When a (100)-oriented InCs$_{4}$I$_{5}$ surface (I4, #79) is calculated with r2SCAN+rVV10, the surface energy γ is 0.16 J m-2.
When a (10-10)-oriented C$_{6}$O$_{3}$N$_{6}$ surface (P6$_{3}$/m, #176) is calculated with r2SCAN+D4, the surface energy γ is 0.10 J m-2.
We ran r²SCAN on a (111)-oriented Cr23C6-type Fe$_{23}$B$_{6}$ surface and found that its surface energy γ is 2.40 J m-2.
We ran r²SCAN on the (011) surface of TcP3 (Pnma) and found that its surface energy γ is 1.28 J m-2.
When the (210) surface of Hf2NbAl (Fm-3m) is calculated with r²SCAN, the surface energy γ is 2.11 J m-2.
In experiments on Co (Fm-3m), the mean surface energy is 2.282 J/m² (high temperature, near melting point). When a (331)-oriented face-centered cubic cobalt surface is calculated with r²SCAN, the surface energy γ is 2.72 J m-2.
When a (103)-oriented Cu$_{4}$RbS$_{3}$ surface (P4/mmm, #123) is calculated with r²SCAN (remark: perhaps lowered by a distortion), the surface energy γ is 0.32 J m-2.
We ran r²SCAN on a (001)-oriented orthorhombic barium disilicide surface and found that its surface energy γ is 0.48 J m-2.
We ran r2SCAN+D4 on the (010) surface plane of dimorphite (tetraarsenic trisulfide) (Pnma, #62) and found that its surface energy γ is 0.13 J m-2.
When a (111)-oriented ScSr$_{2}$F$_{7}$ surface (P2$_{1}$/c, #14) is calculated with r²SCAN, the surface energy γ is 0.64 J m-2.
When the (110) surface of BaAl4O7 (C2/c) is calculated with r²SCAN, the surface energy γ is 1.42 J m-2.
We ran r²SCAN on the HgSc3N(210) surface (Pm-3m) and found that its surface energy γ is 1.93 J m-2.
We ran r²SCAN on a (011)-oriented AlBaGe$_{5}$O$_{2}$N$_{7}$ surface (P1, #1) (remark: may be polar) and found that its surface energy γ is 1.71 J m-2.
When a (100)-oriented Al$_{2}$AsP surface (P-4m2, #115) is calculated with r²SCAN, the surface energy γ is 0.94 J m-2.
We ran r²SCAN on a (10-11)-oriented hexagonal RuScSi surface and found that its surface energy γ is 2.24 J m-2.
When the (-111) surface plane of P$_{4}$S$_{10}$ (phosphorus pentasulfide) (P-1, #2) is calculated with r2SCAN+D4, the surface energy γ is 0.10 J m-2.
We ran r2SCAN+rVV10 on a (101)-oriented α-sodium thiophosphate surface (another cut) (remark: may be polar) and found that its surface energy γ is 0.69 J m-2.
We ran r2SCAN+rVV10 on a (100)-oriented defect chalcopyrite cadmium gallium telluride surface and found that its surface energy γ is 0.52 J m-2.
When the (012) surface of Ba3Nb2O2(PO4)4 (P-1) is calculated with r2SCAN+rVV10, the surface energy γ is 0.61 J m-2.
When a (211)-oriented B2 iron rhodium surface (Pm-3m, #221) is calculated with r²SCAN, the surface energy γ is 2.34 J m-2.
We ran r²SCAN on a (001)-oriented Ta$_{3}$ZrLaO$_{11}$ surface (C2, #5) (remark: perhaps lowered by a distortion) and found that its surface energy γ is 1.92 J m-2.
We ran r²SCAN on a (101)-oriented GaCuMn surface (Imma, #74) and found that its surface energy γ is 1.26 J m-2.
We ran r²SCAN on a (11-20)-oriented GaNbZr surface (P6$_{3}$/mmc, #194) and found that its surface energy γ is 2.02 J m-2.
When the (40-1) surface of Li2Nd3In4 (C2/m) is calculated with r²SCAN, the surface energy γ is 0.90 J m-2.
We ran r²SCAN on a (110)-oriented AlMnZr surface (Amm2, #38) and found that its surface energy γ is 1.82 J m-2.
We ran r2SCAN+rVV10 on a (0001)-oriented InScTe$_{3}$ surface (R3m, #160) (remark: may be polar) and found that its surface energy γ is 0.23 J m-2.
We ran GGA-PBEsol on a (11-20)-oriented wurtzite mercury sulfide surface (P6$_{3}$mc, #186) and found that its surface energy γ is 0.20 J m-2.
When a (13-3)-oriented Zn$_{2}$MgTe$_{3}$ surface (Cc, #9) is calculated with r²SCAN, the surface energy γ is 0.33 J m-2.
When a (411)-oriented Pt$_{8}$Ni surface (I4/mmm, #139) is calculated with r²SCAN, the surface energy γ is 1.84 J m-2.
When the (100) surface of rock-salt GeSe (Fm-3m) is calculated with r²SCAN, the surface energy γ is 0.16 J m-2.
We ran r²SCAN on a (20-1)-oriented Ca$_{5}$B$_{3}$O$_{9}$F surface (Cm, #8) and found that its surface energy γ is 0.68 J m-2.
When a (111)-oriented La$_{3}$SbN$_{2}$ surface (Pmmn, #59) is calculated with r2SCAN+rVV10, the surface energy γ is 0.93 J m-2.